| Compound | Symmetry | Case | Theory | Remark | Result |
|---|---|---|---|---|---|
| Ba<sub>5</sub>MgSr<sub>4</sub> (101) surface | P4/mmm | thickness t = 12.9 Å | vdW-DF3-opt1 | doubtful | N(E) within ~0.2 eV of E<sub>F</sub> 1.763 states/eV per atom |
| InTi<sub>3</sub> (110) surface | Fm-3m | thickness t = 4.6 Å | AM05 | doubtful: the cells may differ in a second way, such as a distortion that only some of them made, so their differences needn't come from the stated change | N(E) within ~0.2 eV of E<sub>F</sub> 1.485 states/eV per atom; maximum local spin moment 0.001 μ_B |
| GeLaRh (110) surface | C2/m | thickness t = 8.2 Å | DFT-PBEsol | - | N(E) within ~0.2 eV of E<sub>F</sub> 0.884 states/eV per atom |
| Hf<sub>2</sub>NZr (110) surface | Pnna | thickness t = 9.4 Å | BEEF-vdW | - | N(E) within ~0.2 eV of E<sub>F</sub> 0.851 states/eV per atom |
| AuBi<sub>2</sub>Sn | Pmmn | - | hybrid DFT (HSE06) | - | N(E) within ~0.2 eV of E<sub>F</sub> 0.391 states/eV per atom |
| AgNiSc<sub>2</sub> (110) surface | P4/mmm | thickness t = 9.0 Å | hybrid DFT (HSE06) | - | N(E) within ~0.2 eV of E<sub>F</sub> 0.612 states/eV per atom |
| GeHfRu<sub>2</sub> (110) surface | Fm-3m | thickness t = 6.6 Å | BLYP | doubtful | N(E) within ~0.2 eV of E<sub>F</sub> 0.705 states/eV per atom |
| Mg5Bi | - | (10-10) film, about 8 Å thick ({11-20} on the underlying hexagonal axes), with Cd for the outermost Mg | DFT-PBEsol | - | N(E) within ~0.2 eV of E<sub>F</sub> 0.400 states/eV per atom |